A surface Si atom (bonded to 2 Si, and to C and Ga of the adsorbate; 1.2 Å below the adsorbate-free surface's top heavy atom) beside reacted GaMe3 (split into C2H6Ga (on Si) and CH3 (on Si)) on F–Si(100)(2×1) with one Si–F bond per dimer atom (areal coverage of 0.85 per square nanometer) was studied in PBEsol ΔSCF on r²SCAN+rVV10 geometries (remark: its lab check passed, but had no case like this; other products may be lower), where its Si 2p3/2 binding energy (referenced to the vacuum level of the adsorbate-free surface, calibrated to one measured line) equals 105.30 eV and its ΔBE(Si 2p3/2) vs. the substrate peak equals -0.34 eV.

A Si atom (in Cl3Si2; bonded to 3 Cl and Si) of the adsorbed product of the step O-H* + (O)2Si(SiCl3)Cl* → (O)3Si(SiCl3)* + HCl (earlier: Si2Cl6 binds at O-H and loses Cl as HCl, then the grafted group loses Cl as HCl to another O-H; SiCl3 = trichlorosilyl) on am-SiO2 with a surface OH concentration of 4.1 per nm² (areal coverage of 0.69 per square nanometer) was studied in HSE06 ΔSCF on r²SCAN+rVV10 geometries (remark: its lab check passed, but had no case like this; one small patch, and a learned potential made the glass; the surface is metastable, as it has a lower form; the product may have lower forms), where its Si 2p3/2 binding energy (referenced to the vacuum level of the adsorbate-free surface, calibrated to one measured line) equals 108.69 eV and its ΔBE(Si 2p3/2) vs. the substrate peak equals -0.22 eV.